Calculated properties

Formula & Space group & System & Theory & Remark & Ionisation energy [eV] \\
\hline
At$_{2}$FLa & No. 160 & sheet, 2 layers & HSE06+D3 & doubtful: the result may have an error that comes from the set-up or the analysis & 6.35 \\
strontium carbonate(110) & No. 40 & 10.7 Å film & DFT-PBEsol & - & 5.70 \\
La$_{2}$LuO$_{6}$Sc(11$\bar{2}$0) & No. 156 & 5.6 Å film & sX-LDA & - & 5.00 \\
HgZnSe2 & - & (100) film, about 11 Å thick ({10-10} on the underlying hexagonal axes), with Te for the outermost Se & DFT-HSE06 & - & 5.30 \\